Calculated properties

HSE12s gives the (010) surface of Ba2SiO4 (space group P21/m) (8.5 Å film) an electron affinity of 1.63 eV.